Calculations on NiAl₃Te₄Br₄ in P1, #1 with rev-vdW-DF2 (remark: doubtful: the cell and its end members may not have kept one structure) yield an alloy formation enthalpy from the C2/m parent compounds NiTeBr and AlTeBr of 57.05 meV per atom.